{"formula": "MgPt2Si2(010) slab", "sg": "C2/m", "case": "3.4 Å film", "xc": "WC", "remark": "doubtful: it includes the strain energy of another functional's geometry", "surface energy σ [J m-2]": 2.08}